* Li3Ce2AgS6 (lithium cerium silver sulfide) (C2/m): HSE06 theoretical Eg^dir 1.14 eV, theoretical Eg (with SOC) 1.02 eV, theoretical lowest direct bandgap including spin-orbit interaction 1.02 eV